Calculated properties

Formula  Case  Functional  Result
gaseous MoSCl  name: chlorosulfidomolybdenum  ωB97X-D3(BJ)  Mo Hirshfeld charge 0.49 e; S Hirshfeld charge -0.24 e; Cl Hirshfeld charge -0.24 e; Hirshfeld ρ_s(Mo) 3.05; Hirshfeld ρ_s(S) -0.13; Hirshfeld ρ_s(Cl) 0.07
gaseous Mo(NH2)3⁻  triplet, anion of: triamidomolybdenum  ωB97X-D3(BJ)  Mo Hirshfeld charge 0.04 e; net Hirshfeld charge per NH₂ group -0.35 e; Hirshfeld ρ_s(Mo) 1.89; net Hirshfeld spin per NH2 fragment 0.04
gaseous MoO2EtCl⁻  doublet, anion of: chloro(ethyl)dioxomolybdenum  ωB97X-D3(BJ)  Mo Hirshfeld charge 0.64 e; q_Hirshfeld per O atom -0.49 e; Hirshfeld charge of the ethyl ligand -0.29 e; Cl Hirshfeld charge -0.38 e; Hirshfeld ρ_s(Mo) 0.81; Hirshfeld spin density on each oxygen atom 0.03
gaseous Mo(NtBu)Cl2  name: (tert-butylimido)dichloromolybdenum  ωB97X-D3(BJ)  Mo Hirshfeld charge 0.60 e; Hirshfeld (stockholder) charge of the t-BuN moiety -0.06 e; q_Hirshfeld per Cl atom -0.27 e; Hirshfeld ρ_s(Mo) 1.92; Hirshfeld fragment spin of the tert-butylimide ligand -0.11; Hirshfeld spin density on each chlorine atom 0.09